Calculated properties

Sr3Mg2Cu2Sb4 [P-3m1, No. 164] | r2SCAN+rVV10 shifted to the HSE06 gap | refractive index perpendicular to the c axis at 589 nm: 4.05 | refractive index nc at 589 nm: 3.64
Bi2Te3 [R3m, No. 160] | r2SCAN+rVV10 | Bader partial charge averaged over Bi sites: 0.78 e | Bader partial charge averaged over Te sites: -0.52 e
Pr2MgGe2 [P4/mbm, No. 127] | r²SCAN | electric field gradient Vzz at Mg: -0.33 ×10²¹ V/m² | Mg quadrupolar asymmetry parameter ηQ: 0.00 | Mg quadrupolar coupling constant CQ (absolute value): 1.59 MHz | position of the highest-frequency peak in the magnesium NQR spectrum: 0.476 MHz | electric field gradient Vzz at Ge: -8.92 ×10²¹ V/m² | Ge quadrupolar asymmetry parameter ηQ: 0.93
NaLiZnF4 [Cmcm, No. 63] | r²SCAN | dNN(Li–F): 1.83 angstrom | dNN(Zn–F): 1.88 angstrom | dNN(Na–F): 2.26 angstrom
NdAlH6 [R-3m, No. 166] | r²SCAN | per-atom electron population of the occupied Nd(5d) states: 1.9 | Nd 5d-band center vs. VBM (occupied states): -2.68 eV | per-atom electron population of the occupied Al(3p) states: 1.8 | Al 3p-band center vs. VBM (occupied states): -3.34 eV | per-atom electron population of the occupied H(1s) states: 1.2 | H 1s-band center vs. VBM (occupied states): -2.73 eV
Mg14FeZn [P-6m2, No. 187] | r²SCAN | net magnetization: 0.0 μB/atom
Zr6AlTe2 [P-62m, No. 189] | r²SCAN | elastic constant C11: 181 GPa | elastic constant C12: 100 GPa | elastic constant C13: 74.2 GPa | elastic constant C33: 166 GPa | elastic constant C44: 57.1 GPa
NiAl2TeO6 [C2/c, No. 15] | HSE | max abs(m) in Ni atomic spheres: 1.72 μB
Hf2ZrPt4Sb4 [I-42m] | r²SCAN | electron band mass: 0.81 m0
KSrPSe4 [P2_1/m, No. 11] | r2SCAN+rVV10 | electron band mass: 0.81 m0
Ca3Ga9Ge2 [Immm] | r²SCAN | per-atom electron population of the occupied Ga(4s) states: 1.2 | centre of gravity of the occupied Ga 4s states with respect to the Fermi energy: -6.36 eV | per-atom electron population of the occupied Ga(4p) states: 2.2 | centre of gravity of the occupied Ga 4p states with respect to the Fermi energy: -3.66 eV | per-atom electron population of the occupied Ge(4s) states: 1.5 | centre of gravity of the occupied Ge 4s states with respect to the Fermi energy: -7.99 eV
Rh5Ir [P4/mmm, No. 123] | r²SCAN | ε2^inter(0.5 eV): 104 | ε2^inter(0.75 eV): 65 | ε2^inter(1 eV): 56 | ε2^inter(1.25 eV): 52 | ε2^inter(1.5 eV): 48 | ε2^inter(2 eV): 33